Relaxed structures from a DFT study of Hf(NMe2)4 adsorbed on bare monoclinic ZrO2(001)

They can include metastable forms and reference structures, such as a clean host or a free molecule. Learned potentials proposed many of the starting structures, and made any amorphous part.

A slab (C8H24HfN4O64Zr32), relaxed in r2SCAN+rVV10 with the first 24 atoms held:
133
Lattice="10.2553 0 0 0 10.4642 0 0 0 34" pbc="T T F"
O 4.068 3.734 5
O 9.196 3.734 5
O 4.068 8.966 5
O 9.196 8.966 5
O 1.314 1.067 5.239
O 6.441 1.067 5.239
O 1.314 6.299 5.239
O 6.441 6.299 5.239
Zr 2.827 5.001 5.897
Zr 7.954 5.001 5.897
Zr 2.827 10.233 5.897
Zr 7.954 10.233 5.897
Zr 0.121 2.426 6.085
Zr 5.249 2.426 6.085
Zr 0.121 7.658 6.085
Zr 5.249 7.658 6.085
O 1.55 3.726 6.686
O 6.678 3.726 6.686
O 1.55 8.959 6.686
O 6.678 8.959 6.686
O 3.697 1.302 6.989
O 8.825 1.302 6.989
O 3.697 6.534 6.989
O 8.825 6.534 6.989
O 3.953 3.99 7.607
O 9.082 3.989 7.609
O 3.961 9.221 7.581
O 9.088 9.225 7.595
O 0.925 1.583 7.991
O 6.056 1.579 7.983
O 0.932 6.804 7.96
O 6.06 6.806 7.963
Zr 2.494 2.838 8.507
Zr 7.624 2.832 8.503
Zr 2.512 8.049 8.486
Zr 7.641 8.046 8.487
Zr 4.804 0.219 8.808
Zr 9.943 0.221 8.827
Zr 4.815 5.463 8.811
Zr 9.948 5.46 8.808
O 6.356 4.167 9.347
O 1.24 9.407 9.333
O 6.355 9.393 9.331
O 1.216 4.153 9.365
O 3.27 6.521 9.697
O 8.413 6.529 9.704
O 3.231 1.294 9.762
O 8.363 1.3 9.759
O 3.663 9.111 10.143
O 3.584 3.846 10.226
O 8.713 3.845 10.24
O 8.777 9.116 10.174
O 0.575 6.293 10.627
O 5.697 6.289 10.641
O 0.459 1.007 10.721
O 5.588 0.999 10.685
Zr 2.093 4.992 11.145
Zr 7.2 4.976 11.145
Zr 2.138 10.23 11.13
Zr 7.233 10.237 11.102
Zr 4.285 2.325 11.543
Zr 9.44 2.355 11.548
Zr 4.532 7.749 11.471
Zr 9.651 7.708 11.456
O 5.775 3.732 12.009
O 1.012 8.849 12.004
O 0.621 3.79 12.064
O 6.179 8.845 12.051
O 3.055 6.519 12.296
O 8.171 6.49 12.304
O 2.661 1.299 12.437
O 7.841 1.267 12.428
O 3.508 9.174 12.768
O 8.196 3.906 12.925
O 3.066 3.951 12.883
O 8.642 9.132 12.854
O 5.062 1.532 13.374
O 0.298 6.842 13.353
O 5.431 6.834 13.384
O 10.195 1.55 13.474
Zr 2.022 7.92 13.732
Zr 6.535 2.844 13.821
Zr 7.181 7.812 13.769
Zr 1.471 2.857 13.861
Zr 9.353 5.347 13.93
Zr 4.147 5.398 13.947
Zr 8.743 0.267 14.198
Zr 3.55 0.332 14.342
O 5.486 4.182 14.797
O 1.974 9.578 14.787
O 0.396 4.175 14.862
O 8.098 6.447 14.944
O 2.92 6.53 14.935
O 7.213 9.381 15.009
O 7.45 1.578 15.098
O 2.685 1.912 15.092
H 4.68 8.49 15.125
C 4.543 8.851 16.154
N 4.726 10.325 16.228
N 9.278 0.055 16.331
H 9.445 8.403 16.308
H 0.803 1.196 16.543
H 3.538 8.56 16.464
H 9.55 2.14 16.594
H 0.707 9.268 16.603
Hf 6.977 0.137 16.785
H 5.621 2.899 16.798
H 5.258 8.302 16.77
C 9.891 9.269 16.807
C 10.018 1.198 16.889
H 7.58 7.532 17.02
H 2.897 0.089 17.314
C 3.959 0.347 17.407
H 7.023 3.791 17.386
H 4.037 1.43 17.485
C 6.287 3.016 17.653
H 9.731 9.147 17.885
H 10.034 1.157 17.984
N 6.918 1.767 18.021
C 7.308 7.753 18.052
N 6.972 9.154 18.245
H 6.458 7.106 18.318
H 4.332 10.359 18.331
H 5.681 3.414 18.481
H 8.149 7.447 18.691
H 8.453 2.731 19.106
C 7.701 1.936 19.227
H 8.229 1.017 19.489
C 6.54 9.352 19.618
H 6.217 10.378 19.788
H 5.696 8.688 19.858
H 7.068 2.216 20.083
H 7.342 9.118 20.334

A slab (C8H24HfN4O64Zr32), relaxed in r2SCAN+rVV10 with the first 24 atoms held:
133
Lattice="10.2553 0 0 0 10.4642 0 0 0 34" pbc="T T F"
O 4.068 3.734 5
O 9.196 3.734 5
O 4.068 8.966 5
O 9.196 8.966 5
O 1.314 1.067 5.239
O 6.441 1.067 5.239
O 1.314 6.299 5.239
O 6.441 6.299 5.239
Zr 2.827 5.001 5.897
Zr 7.954 5.001 5.897
Zr 2.827 10.233 5.897
Zr 7.954 10.233 5.897
Zr 0.121 2.426 6.085
Zr 5.249 2.426 6.085
Zr 0.121 7.658 6.085
Zr 5.249 7.658 6.085
O 1.55 3.726 6.686
O 6.678 3.726 6.686
O 1.55 8.959 6.686
O 6.678 8.959 6.686
O 3.697 1.302 6.989
O 8.825 1.302 6.989
O 3.697 6.534 6.989
O 8.825 6.534 6.989
O 3.953 3.98 7.606
O 9.081 4 7.612
O 3.96 9.226 7.587
O 9.088 9.216 7.613
O 0.926 1.579 7.987
O 6.047 1.596 7.985
O 0.928 6.813 7.974
O 6.064 6.811 7.956
Zr 2.489 2.839 8.508
Zr 7.622 2.836 8.5
Zr 2.506 8.061 8.488
Zr 7.631 8.058 8.503
Zr 4.804 0.231 8.809
Zr 9.947 0.216 8.828
Zr 4.832 5.448 8.795
Zr 9.924 5.481 8.817
O 1.217 4.19 9.34
O 6.406 9.467 9.29
O 6.361 4.152 9.356
O 1.225 9.383 9.36
O 3.24 1.306 9.748
O 8.381 1.315 9.749
O 3.292 6.544 9.71
O 8.389 6.542 9.719
O 3.579 3.853 10.238
O 8.728 3.883 10.242
O 3.651 9.122 10.156
O 8.796 9.134 10.252
O 5.694 6.256 10.583
O 0.486 1.013 10.687
O 5.591 0.999 10.708
O 0.544 6.313 10.684
Zr 2.067 4.97 11.146
Zr 7.227 10.244 11.131
Zr 7.214 5.011 11.168
Zr 2.124 10.229 11.156
Zr 4.466 7.646 11.399
Zr 4.297 2.335 11.543
Zr 9.473 2.377 11.486
Zr 9.64 7.726 11.543
O 6.162 8.729 11.85
O 0.731 3.69 12.007
O 5.793 3.755 12.04
O 0.961 8.917 12.138
O 2.984 6.465 12.321
O 8.164 6.523 12.348
O 2.766 1.236 12.406
O 7.891 1.33 12.393
O 3.514 9.055 12.799
O 3.116 3.889 12.935
O 8.227 3.98 12.944
O 8.45 9.223 13.014
O 5.428 6.689 13.208
O 0.033 1.541 13.363
O 5.109 1.571 13.415
O 0.264 6.882 13.469
Zr 6.603 2.87 13.833
Zr 2.059 7.845 13.796
Zr 6.905 7.958 13.767
Zr 1.538 2.82 13.874
Zr 4.202 5.327 13.96
Zr 9.225 5.469 14.039
Zr 8.871 0.449 14.19
Zr 4.027 0.028 14.289
O 5.814 9.419 14.513
O 0.368 4.162 14.767
O 5.549 4.171 14.87
O 7.665 1.681 15.038
O 3.004 6.484 14.968
O 7.972 6.657 14.982
O 2.167 9.411 15.01
O 2.575 1.581 15.062
H 9.833 8.607 15.454
H 8.24 9.285 15.921
N 9.904 0.158 16.17
C 9.335 9.274 16.165
H 4.719 2.004 16.496
H 3.016 3.335 16.54
N 4.147 10.427 16.514
Hf 1.924 0.311 16.7
H 6.055 0.86 16.711
H 4.05 8.326 16.706
H 1.261 7.746 16.891
H 5.674 9.011 16.88
C 5.009 1.061 16.965
H 9.362 8.792 17.147
C 4.614 9.171 17.105
H 8.167 0.819 17.227
H 9.522 1.953 17.23
C 9.256 0.898 17.28
H 1.695 4.127 17.416
C 2.483 3.362 17.49
N 1.933 2.058 17.822
C 1.512 7.93 17.937
H 4.935 1.201 18.051
H 9.581 0.486 18.241
H 2.395 7.312 18.161
H 4.489 9.186 18.192
N 1.771 9.336 18.189
H 3.196 3.7 18.257
H 0.687 7.545 18.556
C 1.308 2.171 19.13
H 0.516 2.937 19.126
H 0.857 1.234 19.451
C 2.217 9.491 19.562
H 2.629 0.021 19.738
H 3.003 8.761 19.807
H 2.037 2.471 19.897
H 1.4 9.328 20.283

A slab (C8H24HfN4O64Zr32), relaxed in r2SCAN+rVV10 with the first 24 atoms held:
133
Lattice="10.2553 0 0 0 10.4642 0 0 0 34" pbc="T T F"
O 4.068 3.734 5
O 9.196 3.734 5
O 4.068 8.966 5
O 9.196 8.966 5
O 1.314 1.067 5.239
O 6.441 1.067 5.239
O 1.314 6.299 5.239
O 6.441 6.299 5.239
Zr 2.827 5.001 5.897
Zr 7.954 5.001 5.897
Zr 2.827 10.233 5.897
Zr 7.954 10.233 5.897
Zr 0.121 2.426 6.085
Zr 5.249 2.426 6.085
Zr 0.121 7.658 6.085
Zr 5.249 7.658 6.085
O 1.55 3.726 6.686
O 6.678 3.726 6.686
O 1.55 8.959 6.686
O 6.678 8.959 6.686
O 3.697 1.302 6.989
O 8.825 1.302 6.989
O 3.697 6.534 6.989
O 8.825 6.534 6.989
O 3.954 3.99 7.608
O 9.082 3.989 7.609
O 3.961 9.222 7.581
O 9.089 9.225 7.595
O 0.925 1.583 7.991
O 6.056 1.579 7.983
O 0.932 6.805 7.961
O 6.06 6.807 7.964
Zr 2.494 2.838 8.507
Zr 7.624 2.832 8.502
Zr 2.512 8.05 8.487
Zr 7.642 8.046 8.487
Zr 4.804 0.22 8.807
Zr 9.943 0.221 8.826
Zr 4.816 5.463 8.812
Zr 9.948 5.46 8.808
O 6.358 4.169 9.346
O 1.241 9.408 9.334
O 6.356 9.394 9.33
O 1.217 4.155 9.364
O 3.269 6.521 9.699
O 8.412 6.529 9.704
O 3.232 1.295 9.762
O 8.364 1.301 9.758
O 3.664 9.112 10.144
O 3.586 3.848 10.227
O 8.715 3.846 10.239
O 8.778 9.117 10.174
O 0.575 6.293 10.629
O 5.696 6.289 10.644
O 0.46 1.008 10.72
O 5.589 1 10.684
Zr 2.095 4.995 11.145
Zr 7.202 4.978 11.145
Zr 2.14 10.232 11.131
Zr 7.234 10.239 11.1
Zr 4.289 2.327 11.542
Zr 9.442 2.356 11.546
Zr 9.652 7.709 11.457
Zr 4.531 7.75 11.472
O 5.779 3.732 12.009
O 6.179 8.845 12.049
O 1.012 8.852 12.005
O 0.625 3.789 12.061
O 3.054 6.522 12.299
O 8.171 6.493 12.305
O 2.665 1.301 12.437
O 7.842 1.269 12.425
O 3.509 9.177 12.769
O 8.198 3.91 12.925
O 3.068 3.956 12.883
O 8.641 9.134 12.853
O 5.067 1.534 13.373
O 0.298 6.847 13.356
O 5.428 6.839 13.388
O 10.197 1.551 13.472
Zr 2.023 7.926 13.734
Zr 6.539 2.846 13.822
Zr 7.178 7.816 13.768
Zr 1.472 2.86 13.859
Zr 9.351 5.352 13.933
Zr 4.146 5.402 13.951
Zr 8.746 0.268 14.194
Zr 3.555 0.337 14.342
O 5.486 4.183 14.797
O 1.976 9.586 14.787
O 0.396 4.178 14.861
O 2.921 6.538 14.939
O 8.095 6.451 14.946
O 7.205 9.387 15.005
O 7.462 1.583 15.098
O 2.69 1.919 15.089
H 4.671 8.498 15.158
C 4.532 8.877 16.18
N 4.733 10.349 16.233
N 9.286 0.023 16.32
H 9.405 8.367 16.285
H 0.836 1.124 16.508
H 3.521 8.603 16.489
H 9.605 2.099 16.595
H 0.689 9.198 16.573
Hf 6.989 0.141 16.785
H 5.706 2.954 16.817
H 5.237 8.328 16.809
C 9.874 9.22 16.784
C 10.058 1.145 16.873
H 7.537 7.526 17.037
H 2.918 0.153 17.333
C 3.984 0.401 17.409
H 7.155 3.793 17.376
H 4.074 1.484 17.466
C 6.394 3.047 17.659
H 9.72 9.097 17.863
H 10.094 1.096 17.968
N 6.984 1.776 18.018
C 7.278 7.759 18.07
H 6.418 7.129 18.348
N 6.969 9.168 18.255
H 4.361 10.427 18.34
H 5.822 3.47 18.498
H 8.119 7.442 18.704
H 8.566 2.69 19.078
C 7.792 1.919 19.212
H 8.296 0.984 19.466
C 6.552 9.383 19.63
H 6.248 10.416 19.795
H 5.698 8.736 19.882
H 7.183 2.22 20.078
H 7.356 9.14 20.342

A slab (C8H24HfN4O64Zr32), relaxed in r2SCAN+rVV10 with the first 24 atoms held:
133
Lattice="10.2553 0 0 0 10.4642 0 0 0 34" pbc="T T F"
O 4.068 3.734 5
O 9.196 3.734 5
O 4.068 8.966 5
O 9.196 8.966 5
O 1.314 1.067 5.239
O 6.441 1.067 5.239
O 1.314 6.299 5.239
O 6.441 6.299 5.239
Zr 2.827 5.001 5.897
Zr 7.954 5.001 5.897
Zr 2.827 10.233 5.897
Zr 7.954 10.233 5.897
Zr 0.121 2.426 6.085
Zr 5.249 2.426 6.085
Zr 0.121 7.658 6.085
Zr 5.249 7.658 6.085
O 1.55 3.726 6.686
O 6.678 3.726 6.686
O 1.55 8.959 6.686
O 6.678 8.959 6.686
O 3.697 1.302 6.989
O 8.825 1.302 6.989
O 3.697 6.534 6.989
O 8.825 6.534 6.989
O 3.953 3.979 7.606
O 9.08 4 7.612
O 3.959 9.227 7.588
O 9.088 9.215 7.615
O 0.927 1.578 7.985
O 6.046 1.596 7.986
O 0.928 6.813 7.972
O 6.065 6.811 7.955
Zr 2.489 2.84 8.508
Zr 7.622 2.837 8.5
Zr 2.506 8.061 8.489
Zr 7.63 8.059 8.504
Zr 4.802 0.232 8.81
Zr 9.948 0.217 8.828
Zr 4.832 5.449 8.794
Zr 9.923 5.483 8.816
O 1.216 4.191 9.337
O 6.404 9.467 9.291
O 6.359 4.152 9.357
O 1.225 9.382 9.362
O 8.381 1.317 9.748
O 3.296 6.545 9.707
O 8.391 6.546 9.722
O 3.237 1.306 9.752
O 3.578 3.851 10.237
O 8.726 3.887 10.24
O 3.651 9.123 10.158
O 8.795 9.137 10.257
O 5.698 6.258 10.58
O 0.489 1.014 10.682
O 5.589 1 10.71
O 0.547 6.317 10.677
Zr 2.065 4.97 11.143
Zr 7.225 10.247 11.13
Zr 7.212 5.01 11.17
Zr 2.122 10.228 11.157
Zr 4.474 7.648 11.398
Zr 4.29 2.334 11.547
Zr 9.476 2.379 11.483
Zr 9.638 7.722 11.543
O 6.171 8.731 11.855
O 0.73 3.696 12.002
O 5.787 3.754 12.04
O 0.963 8.913 12.138
O 2.994 6.463 12.313
O 2.755 1.236 12.417
O 7.894 1.327 12.392
O 8.163 6.52 12.35
O 3.516 9.057 12.798
O 3.119 3.881 12.931
O 8.224 3.978 12.943
O 8.463 9.212 13.037
O 5.436 6.687 13.204
O 0.036 1.542 13.344
O 5.096 1.567 13.423
O 0.271 6.863 13.455
Zr 6.599 2.864 13.829
Zr 2.06 7.832 13.785
Zr 6.914 7.953 13.774
Zr 1.548 2.802 13.871
Zr 4.213 5.317 13.95
Zr 9.229 5.461 14.04
Zr 8.878 0.454 14.189
Zr 4.029 0.009 14.301
O 5.804 9.409 14.515
O 0.366 4.146 14.763
O 5.56 4.173 14.869
O 7.649 1.669 15.031
O 3.01 6.469 14.955
O 7.983 6.66 14.986
O 2.182 9.381 15.017
O 2.535 1.585 15.11
H 9.842 8.687 15.691
H 8.237 9.439 15.981
N 9.929 0.305 16.162
C 9.319 9.443 16.287
N 4.152 10.353 16.526
H 6.064 0.792 16.587
H 4.697 1.935 16.563
Hf 1.951 0.254 16.74
H 4.071 8.245 16.669
H 1.996 7.548 16.847
C 5.046 0.973 16.948
H 1.432 3.36 16.86
H 5.679 8.939 16.908
H 9.66 2.219 17.03
C 4.611 9.087 17.103
H 8.271 1.153 17.219
C 9.363 1.186 17.216
H 9.29 9.08 17.318
H 2.92 3.756 17.737
C 1.967 3.205 17.799
C 1.605 7.769 17.838
H 0.616 7.288 17.931
H 5.085 1.05 18.04
N 2.178 1.8 18.08
N 1.526 9.196 18.087
H 9.726 0.888 18.204
H 4.447 9.076 18.188
H 1.369 3.687 18.588
H 2.263 7.268 18.565
C 2.83 1.653 19.366
H 3.739 2.271 19.424
C 0.994 9.404 19.422
H 3.122 0.615 19.547
H 0.002 8.934 19.535
H 0.887 10.463 19.652
H 2.179 1.968 20.196
H 1.64 8.953 20.191

A slab (C8H24HfN4O64Zr32), relaxed in r2SCAN+rVV10 with the first 24 atoms held:
133
Lattice="10.2553 0 0 0 10.4642 0 0 0 34" pbc="T T F"
O 4.068 3.734 5
O 9.196 3.734 5
O 4.068 8.966 5
O 9.196 8.966 5
O 1.314 1.067 5.239
O 6.441 1.067 5.239
O 1.314 6.299 5.239
O 6.441 6.299 5.239
Zr 2.827 5.001 5.897
Zr 7.954 5.001 5.897
Zr 2.827 10.233 5.897
Zr 7.954 10.233 5.897
Zr 0.121 2.426 6.085
Zr 5.249 2.426 6.085
Zr 0.121 7.658 6.085
Zr 5.249 7.658 6.085
O 1.55 3.726 6.686
O 6.678 3.726 6.686
O 1.55 8.959 6.686
O 6.678 8.959 6.686
O 3.697 1.302 6.989
O 8.825 1.302 6.989
O 3.697 6.534 6.989
O 8.825 6.534 6.989
O 3.954 3.989 7.61
O 9.081 3.99 7.609
O 3.961 9.223 7.595
O 9.088 9.222 7.582
O 0.927 1.581 7.983
O 6.054 1.583 7.989
O 0.933 6.806 7.965
O 6.06 6.804 7.96
Zr 2.495 2.834 8.502
Zr 7.622 2.838 8.507
Zr 2.514 8.047 8.488
Zr 7.641 8.047 8.487
Zr 4.816 0.22 8.823
Zr 9.93 0.222 8.806
Zr 4.82 5.461 8.809
Zr 9.944 5.462 8.813
O 1.23 9.399 9.325
O 6.369 9.406 9.332
O 1.226 4.164 9.353
O 6.345 4.155 9.363
O 3.285 6.531 9.708
O 8.399 6.52 9.698
O 3.238 1.302 9.752
O 8.359 1.294 9.76
O 8.792 9.111 10.147
O 3.585 3.849 10.24
O 8.713 3.845 10.229
O 3.651 9.118 10.177
O 0.57 6.289 10.644
O 5.704 6.294 10.628
O 0.461 1.005 10.684
O 5.59 1.006 10.713
Zr 7.222 4.994 11.145
Zr 2.105 10.243 11.096
Zr 7.265 10.229 11.127
Zr 2.074 4.979 11.151
Zr 9.414 2.327 11.546
Zr 4.316 2.355 11.54
Zr 4.523 7.706 11.46
Zr 9.662 7.749 11.474
O 0.641 3.744 12.024
O 1.06 8.841 12.04
O 6.145 8.847 12.009
O 5.755 3.787 12.055
O 3.04 6.494 12.311
O 8.187 6.517 12.299
O 2.722 1.266 12.415
O 7.797 1.294 12.431
O 8.648 9.169 12.782
O 3.064 3.914 12.929
O 8.195 3.952 12.887
O 3.525 9.119 12.864
O 10.196 1.533 13.382
O 0.303 6.838 13.392
O 5.428 6.836 13.356
O 5.08 1.55 13.453
Zr 7.158 7.909 13.734
Zr 1.402 2.854 13.829
Zr 2.043 7.832 13.775
Zr 6.593 2.868 13.859
Zr 4.207 5.362 13.944
Zr 9.283 5.392 13.954
Zr 3.644 0.261 14.183
Zr 8.675 0.328 14.336
O 0.352 4.171 14.826
O 7.121 9.562 14.799
O 5.503 4.172 14.862
O 8.048 6.519 14.938
O 2.958 6.471 14.957
O 2.029 9.43 14.98
O 2.376 1.597 15.074
O 7.8 1.904 15.077
H 10.053 8.275 15.592
N 4.169 0.029 16.278
H 4.163 8.373 16.292
N 9.827 10.296 16.262
C 9.617 8.834 16.424
H 2.761 3.358 16.548
H 8.554 8.59 16.462
H 5.762 9.123 16.51
H 4.545 2.096 16.554
Hf 1.811 0.232 16.718
H 5.979 1.065 16.67
C 4.7 9.209 16.75
C 4.911 1.13 16.906
H 1.833 7.637 17.127
H 7.981 0.216 17.27
H 9.155 1.544 17.336
C 9.045 0.462 17.36
H 1.367 4.059 17.379
H 10.068 8.471 17.35
C 2.192 3.341 17.477
N 1.711 2.004 17.779
H 4.581 9.12 17.834
H 4.798 1.107 17.999
C 2.053 7.946 18.15
H 9.382 0.079 18.331
H 2.856 3.705 18.276
N 2.065 9.395 18.296
H 3.029 7.512 18.407
H 1.31 7.479 18.815
H 0.172 2.748 19.031
C 1.032 2.063 19.067
H 0.666 1.086 19.38
C 2.583 9.73 19.61
H 2.761 0.336 19.706
H 3.536 9.215 19.802
H 1.706 2.434 19.854
H 1.893 9.422 20.41

A slab (C8H24HfN4O64Zr32), relaxed in r2SCAN+rVV10 with the first 24 atoms held:
133
Lattice="10.2553 0 0 0 10.4642 0 0 0 34" pbc="T T F"
O 4.068 3.734 5
O 9.196 3.734 5
O 4.068 8.966 5
O 9.196 8.966 5
O 1.314 1.067 5.239
O 6.441 1.067 5.239
O 1.314 6.299 5.239
O 6.441 6.299 5.239
Zr 2.827 5.001 5.897
Zr 7.954 5.001 5.897
Zr 2.827 10.233 5.897
Zr 7.954 10.233 5.897
Zr 0.121 2.426 6.085
Zr 5.249 2.426 6.085
Zr 0.121 7.658 6.085
Zr 5.249 7.658 6.085
O 1.55 3.726 6.686
O 6.678 3.726 6.686
O 1.55 8.959 6.686
O 6.678 8.959 6.686
O 3.697 1.302 6.989
O 8.825 1.302 6.989
O 3.697 6.534 6.989
O 8.825 6.534 6.989
O 3.954 3.99 7.61
O 9.081 3.991 7.609
O 3.961 9.223 7.595
O 9.087 9.222 7.582
O 0.926 1.581 7.983
O 6.053 1.583 7.989
O 0.933 6.806 7.965
O 6.06 6.804 7.96
Zr 2.494 2.834 8.502
Zr 7.621 2.839 8.507
Zr 2.513 8.048 8.488
Zr 7.64 8.048 8.487
Zr 4.815 0.221 8.823
Zr 9.929 0.223 8.806
Zr 4.819 5.462 8.809
Zr 9.944 5.463 8.814
O 1.228 9.4 9.325
O 6.368 9.406 9.332
O 1.226 4.165 9.353
O 6.344 4.156 9.363
O 3.284 6.532 9.708
O 8.398 6.521 9.699
O 3.237 1.303 9.752
O 8.358 1.295 9.76
O 8.791 9.112 10.148
O 3.584 3.849 10.24
O 8.711 3.846 10.23
O 3.65 9.119 10.177
O 0.569 6.289 10.645
O 5.703 6.295 10.628
O 0.459 1.005 10.684
O 5.588 1.007 10.713
Zr 7.221 4.994 11.146
Zr 2.103 10.244 11.096
Zr 7.263 10.23 11.128
Zr 2.073 4.979 11.151
Zr 9.413 2.328 11.546
Zr 4.314 2.356 11.54
Zr 4.521 7.706 11.461
Zr 9.66 7.749 11.474
O 0.639 3.745 12.025
O 1.057 8.841 12.04
O 6.143 8.848 12.009
O 5.753 3.787 12.055
O 3.038 6.494 12.311
O 8.184 6.518 12.3
O 2.72 1.267 12.415
O 7.795 1.295 12.431
O 8.645 9.171 12.782
O 3.063 3.916 12.93
O 8.193 3.953 12.888
O 3.522 9.119 12.864
O 10.194 1.535 13.383
O 0.299 6.84 13.393
O 5.425 6.837 13.357
O 5.078 1.551 13.453
Zr 7.155 7.911 13.734
Zr 1.4 2.856 13.83
Zr 2.04 7.833 13.775
Zr 6.59 2.869 13.859
Zr 4.205 5.363 13.945
Zr 9.28 5.394 13.955
Zr 3.641 0.262 14.183
Zr 8.673 0.329 14.336
O 0.35 4.173 14.826
O 7.119 9.563 14.799
O 5.5 4.173 14.863
O 8.046 6.521 14.939
O 2.954 6.472 14.957
O 2.026 9.431 14.979
O 2.374 1.599 15.075
O 7.797 1.905 15.077
H 10.049 8.275 15.604
N 4.166 0.031 16.278
H 4.158 8.374 16.291
N 9.825 10.3 16.263
C 9.61 8.84 16.43
H 8.545 8.6 16.463
H 5.758 9.123 16.508
H 4.543 2.097 16.554
H 2.757 3.362 16.55
Hf 1.808 0.235 16.718
H 5.975 1.065 16.671
C 4.697 9.21 16.749
C 4.907 1.131 16.907
H 1.822 7.64 17.126
H 7.98 0.233 17.269
H 9.16 1.555 17.33
C 9.046 0.473 17.358
H 1.368 4.061 17.388
H 10.053 8.481 17.361
C 2.192 3.342 17.481
N 1.71 2.006 17.781
H 4.577 9.121 17.834
H 4.794 1.107 17.999
C 2.044 7.948 18.149
H 9.38 0.092 18.33
H 2.86 3.704 18.278
N 2.061 9.397 18.295
H 3.02 7.512 18.403
H 1.301 7.483 18.814
H 0.175 2.748 19.037
C 1.034 2.062 19.071
H 0.669 1.085 19.383
C 2.581 9.731 19.609
H 2.764 0.335 19.705
H 3.533 9.212 19.8
H 1.709 2.432 19.857
H 1.89 9.425 20.41

A slab (C8H24HfN4O64Zr32), relaxed in r2SCAN+rVV10 with the first 24 atoms held:
133
Lattice="10.2553 0 0 0 10.4642 0 0 0 34" pbc="T T F"
O 4.068 3.734 5
O 9.196 3.734 5
O 4.068 8.966 5
O 9.196 8.966 5
O 1.314 1.067 5.239
O 6.441 1.067 5.239
O 1.314 6.299 5.239
O 6.441 6.299 5.239
Zr 2.827 5.001 5.897
Zr 7.954 5.001 5.897
Zr 2.827 10.233 5.897
Zr 7.954 10.233 5.897
Zr 0.121 2.426 6.085
Zr 5.249 2.426 6.085
Zr 0.121 7.658 6.085
Zr 5.249 7.658 6.085
O 1.55 3.726 6.686
O 6.678 3.726 6.686
O 1.55 8.959 6.686
O 6.678 8.959 6.686
O 3.697 1.302 6.989
O 8.825 1.302 6.989
O 3.697 6.534 6.989
O 8.825 6.534 6.989
O 3.955 3.989 7.609
O 9.081 3.99 7.608
O 3.961 9.225 7.595
O 9.088 9.221 7.581
O 0.928 1.579 7.983
O 6.053 1.583 7.991
O 0.932 6.806 7.963
O 6.06 6.804 7.96
Zr 2.497 2.832 8.502
Zr 7.622 2.837 8.507
Zr 2.514 8.046 8.487
Zr 7.64 8.049 8.487
Zr 4.815 0.221 8.827
Zr 9.932 0.219 8.807
Zr 4.82 5.46 8.808
Zr 9.943 5.463 8.811
O 1.229 4.167 9.347
O 1.227 9.392 9.332
O 6.368 9.408 9.333
O 6.343 4.153 9.365
O 3.285 6.529 9.704
O 8.398 6.52 9.697
O 3.236 1.3 9.759
O 8.359 1.294 9.762
O 8.791 9.111 10.143
O 3.586 3.845 10.24
O 8.712 3.846 10.226
O 3.649 9.117 10.174
O 0.569 6.289 10.642
O 5.703 6.293 10.627
O 0.461 0.999 10.685
O 5.587 1.007 10.721
Zr 2.072 4.976 11.145
Zr 7.221 4.993 11.145
Zr 2.106 10.237 11.102
Zr 7.267 10.23 11.13
Zr 9.414 2.325 11.542
Zr 4.313 2.355 11.548
Zr 4.524 7.708 11.456
Zr 9.66 7.749 11.471
O 0.648 3.732 12.009
O 6.139 8.849 12.004
O 5.748 3.79 12.064
O 1.052 8.845 12.052
O 3.044 6.491 12.304
O 8.184 6.519 12.297
O 2.714 1.266 12.428
O 7.79 1.3 12.436
O 8.636 9.175 12.768
O 3.069 3.906 12.925
O 8.194 3.952 12.883
O 3.515 9.131 12.855
O 10.191 1.532 13.373
O 0.303 6.835 13.385
O 5.426 6.843 13.353
O 5.069 1.55 13.474
Zr 7.15 7.921 13.732
Zr 1.408 2.844 13.822
Zr 2.054 7.812 13.769
Zr 6.599 2.857 13.861
Zr 4.226 5.347 13.93
Zr 9.274 5.399 13.947
Zr 3.617 0.267 14.198
Zr 8.678 0.332 14.341
O 0.357 4.181 14.797
O 7.1 9.58 14.786
O 5.524 4.176 14.862
O 2.971 6.447 14.944
O 8.047 6.531 14.935
O 2.086 9.381 15.01
O 2.325 1.579 15.099
O 7.815 1.914 15.091
H 9.806 8.494 15.126
C 9.67 8.856 16.154
N 9.854 10.329 16.227
N 4.153 0.051 16.33
H 4.312 8.398 16.309
H 5.935 1.187 16.541
H 8.665 8.566 16.466
H 4.43 2.135 16.595
H 5.834 9.259 16.601
Hf 1.852 0.138 16.785
H 0.519 2.915 16.799
H 0.132 8.307 16.769
C 4.762 9.263 16.806
C 4.896 1.192 16.888
H 2.446 7.531 17.024
H 8.027 0.1 17.314
C 9.09 0.356 17.405
H 1.931 3.792 17.389
H 9.17 1.439 17.481
C 1.187 3.024 17.655
H 4.603 9.143 17.885
H 4.914 1.151 17.983
N 1.804 1.768 18.022
C 2.173 7.754 18.055
N 1.842 9.156 18.246
H 1.32 7.11 18.32
H 9.462 10.369 18.331
H 0.585 3.427 18.484
H 3.012 7.445 18.696
H 3.348 2.718 19.107
C 2.59 1.93 19.228
H 3.11 1.006 19.491
C 1.41 9.357 19.619
H 1.093 10.384 19.788
H 0.563 8.697 19.859
H 1.96 2.217 20.084
H 2.211 9.119 20.336
